Calculations on Fe3Co5Pt [Imm2] with HSE06 yield a net magnetization of 2.11 Bohr magnetons per atom.
With BLYP, we obtain for the (110) surface of MgMnAu2 [P4/mmm] (4.5 Å film) a net magnetization of 1.09 Bohr magnetons per atom.
Calculations on the (11-20) face of Ru<sub>4</sub>Rh<sub>3</sub>Ni [P-6m2, no. 187] (6.7 Å thick) with PBEsol yield a net magnetization of 0.10 Bohr magnetons per atom.
Calculations on the (11-20) surface of CoNiCu2 [P3m1] (7.4 Å film) with N12 yield a net magnetization of 0.51 Bohr magnetons per atom.